DFT results

crystal; symmetry; functional; remark; magnetic moment [μB per atom]
Ta-Ru compound TaRu7; P-6m2, No. 187; GGA-PBEsol; -; 0.00
cesium calcium hydride (Cs2CaH4); I4/mmm, No. 139; r²SCAN+rVV10; -; 0.00
Bi2O2Te; I4/mmm; r²SCAN; -; 0.00
lead yttrium fluoride (PbYF5); C2/c, No. 15; r²SCAN; -; 0.00
ordered Cd0.5Zn0.5Se; P-4m2, No. 115; r²SCAN+rVV10; -; 0.00
lanthanum zinc oxide (La4Zn3O9); P21/c, No. 14; r²SCAN; -; 0.00
MgAg2SiTe4; I-4, No. 82; HSE06; -; 0.00
Ta-W compound TaW; Cmmm, No. 65; r²SCAN; -; 0.00
osmium aluminum carbide (OsAl15C8); P3m1, No. 156; r²SCAN; -; 0.00
Ca-Pt-Sn compound CaPtSn; Pnma, No. 62; r²SCAN; -; 0.00
monazite-type PbSeO4; -; r²SCAN+rVV10; -; 0.00
rubidium erbium chloride (Rb2ErCl5); Pnma, No. 62; r²SCAN+rVV10; 4f moments left out; 0.00
ordered In0.9375Al0.0625Sb; Cm, No. 8; r²SCANh; -; 0.00
yttrium tantalum nitride (YTa2N4); Cmcm, No. 63; r²SCAN; -; 0.00
Mg2SiN4; P-4; r²SCAN; -; 0.00
gadolinium zirconium nickel arsenide (GdZrNi2As2); P-3m1, No. 164; r²SCAN; -; 1.22